Calculated properties

compound & symmetry & functional & remark & E_form [eV/atom] \\
\hline
Sr2CdSeO6 & Fm-3m & HSE06 & - & -1.8 \\
Lu3NbO7 & Cmcm, #63 & r2SCAN & - & -3.6 \\
RhPdIn2 & Pm-3m, #221 & rVV10 & - & -0.4 \\
HfTiV2Ge2 & Cmmm, #65 & PET-OMAD-S (machine-learned potential) & - & -0.6 \\
indium orthoniobate & Cc, #9 & r2SCAN+rVV10 & - & -2.5 \\
IrIn4 & Im-3m, #229 & optB88-vdW & - & 0.1 \\
Y5N & R-3m, #166 & r2SCAN+D3(BJ)-ATM & - & -0.6 \\
MgTa2S4 & Imm2 & PBEsol & - & -1.3 \\
MgZr3N & Pm-3m & MS1 & - & -0.7 \\
VMn2Al5 & I4/mmm, #139 & RPA@PBEsol & doubtful: it includes the strain energy of another functional's geometry & -0.3 \\
InGaF6 & R-3 & r2SCAN & - & -2.9 \\
Cr2Pt3 & I4/mmm & SevenNet-l3i5 (machine-learned potential) & - & -0.2 \\
TaSe5 & Cmcm, #63 & r2SCAN & doubtful: it includes the strain energy of another functional's geometry & -0.4 \\
SnHg5S3TeSe2 & Cm, #8 & WC & doubtful: it includes the strain energy of another functional's geometry & -0.3 \\
Ni2GaS4 & Fd-3m & OFR2 & - & -0.5 \\
Be2AlGaSi2P6 & P1, #1 & r2SCAN & - & -0.5 \\